Calculated properties

PET-MAD-S 1.6+D3(BJ) (machine-learned potential) run on Zn6SeTe5 [Cm], Hg dopant on a Zn site (Hg_Zn) (site 3 of 6), 1-in-18 replacement finished: substitution energy = 0.96 eV
GGA-PBEsol run on Zr4MoIr3 [I4/mmm], Fe dopant on an Ir site (Fe_Ir) (site 2 of 2), 1-in-12 replacement finished: substitution energy = 1.24 eV
MACE-MPA-0 (machine-learned potential) run on delta-WN [P-6m2], Bi substituting for W, 1 in 18 finished: substitution energy = 5.79 eV
optB88-vdW run on Rb2ZnPo2 [Ibam], Ga substituting for Zn, 1 in 6 (remark: doubtful: it includes the strain energy of another functional's geometry) finished: substitution energy = 0.53 eV
PET-OMAD-S (machine-learned potential) run on Pt3Ag [P-6m2], Cu dopant on an Ag site (Cu_Ag), 1-in-9 replacement finished: substitution energy = -0.16 eV
MACE-MPA-0 (machine-learned potential) run on TlCr3Se5 [P-1], Mn substituting for Cr (site 3 of 4), 1 in 12 finished: substitution energy = 0.15 eV
GGA-PBEsol run on Cu3VSe2Te2 [Cmm2], P dopant on a Te site (P_Te), 1-in-8 replacement finished: substitution energy = 0.59 eV
GGA-PBEsol run on δ-Al3Ni2, Fe dopant on a Ni site (Fe_Ni), 1-in-18 replacement finished: substitution energy = 1.03 eV
GGA-PBEsol run on Ca2AgO6At [R3], Cl substituting for At, 1 in 4 finished: substitution energy = 4.34 eV
HSE run on TaNi3 [P63/mmc], V substituting for Ta, 1 in 6 finished: substitution energy = 0.77 eV
PET-OMat-S (machine-learned potential) run on Mg7Sc [Fm-3m], Y dopant on a Sc site (Y_Sc), 1-in-8 replacement finished: substitution energy = 0.06 eV
r²SCAN run on Ti6Ga2C [P4/mmm], W substituting for Ti (12-fold site), 1 in 24 finished: substitution energy = 0.49 eV
r2SCAN+rVV10 run on MoNiCu2 [P4mm], Pt dopant on a Ni site (Pt_Ni), 1-in-8 replacement finished: substitution energy = -0.53 eV
PET-OMat-S (machine-learned potential) run on Ga3SeS2, Cd dopant on a Ga site (Cd_Ga) (site 4 of 6) in a sheet, 1-in-18 replacement finished: substitution energy = 0.83 eV
r²SCAN run on Sc2GeTe4 [C2/m], Al substituting for Ge, 1 in 5 finished: substitution energy = -0.29 eV
SG4 run on Cu9Zn2Ge [P4/mmm], Al dopant on a Zn site (Al_Zn), 1-in-8 replacement (remark: doubtful: it includes the strain energy of another functional's geometry) finished: substitution energy = -0.49 eV
PET-OMat-S (machine-learned potential) run on L12 TiCo3 [Pm-3m], Sb dopant on a Co site (Sb_Co), 1-in-24 replacement finished: substitution energy = 0.13 eV
r²SCAN run on L12 VPd3, Cd dopant on a vanadium site (Cd_V), 1-in-8 replacement finished: substitution energy = -0.39 eV
HSE run on 2H-ScCuO2 [P63/mmc], Na substituting for Cu, 1 in 8 finished: substitution energy = -0.96 eV
r²SCAN run on YUO4 [I4_1/amd], Pa dopant on a U site (Pa_U), 1-in-4 replacement (remark: doubtful: it includes the strain energy of another functional's geometry) finished: substitution energy = -1.58 eV
HSE run on rock-salt hafnium nitride, Cl dopant on a N site (Cl_N), 1-in-27 replacement (remark: doubtful) finished: substitution energy = 5.61 eV
r2SCAN+rVV10 run on TiCr2 [Fd-3m], Hf substituting for Cr, 1 in 16 finished: substitution energy = 1.50 eV
GGA-PBEsol run on niobium monosulfide (NbS) [P-3m1], Ti dopant on a Nb site (Ti_Nb), 1-in-18 replacement finished: substitution energy = -1.06 eV
r2SCAN+SOC run on ordered Hf0.375Zr0.625N [R-3m], Ta dopant on a Zr site (Ta_Zr) (site 3 of 3), 1-in-10 replacement (remark: doubtful: it includes the strain energy of another functional's geometry) finished: substitution energy = 2.00 eV
HSE run on Sc6As2P3S [P-1], Y substituting for Sc (next to 1 As, 3 P and 2 S), 1 in 18 (remark: doubtful: it includes the strain energy of another functional's geometry) finished: substitution energy = -0.23 eV
HSE run on Ca4Zn3Sn [R-3m], Au substituting for Zn (8-fold site), 1 in 12 finished: substitution energy = -1.04 eV
r²SCAN run on LiTiIrSi [F-43m], Ca dopant on a Li site (Ca_Li), 1-in-16 replacement finished: substitution energy = 3.11 eV
r²SCAN run on wurtzite gallium arsenide [P6_3mc], Ni dopant on a Ga site (Ni_Ga), 1-in-18 replacement (remark: doubtful) finished: substitution energy = 1.64 eV
GGA-PBEsol run on Sc6P3As2Sb [P-1], Hf dopant on a Sc site (Hf_Sc) (next to 2 As, 3 P and 1 Sb), 1-in-18 replacement finished: substitution energy = 0.31 eV
PET-MAD-S 1.6+D3(BJ) (machine-learned potential) run on ZnSbI [C2/c], Ag substituting for Zn, 1 in 10 finished: substitution energy = 0.75 eV
PET-MAD-S 1.6 (machine-learned potential) run on BaCuBi [P63/mmc], Sn substituting for Bi, 1 in 8 finished: substitution energy = 0.74 eV
PET-OMat-S (machine-learned potential) run on Hf3Co4Ge4 [C2/m], W dopant on a Hf site (W_Hf) (6-fold site), 1-in-9 replacement finished: substitution energy = 2.88 eV